Crystal & Symmetry & System & Method & Result \\
\hline
D022 NbAl3 & I4/mmm & -1% biaxial strain in the (110) plane & DFT-r2SCAN & average volume per atom 15.5 Å^3/atom \\
Nb6AgPd3 & Amm2 & - & DFT-PBEsol & formation energy -0.17 eV atom⁻¹ \\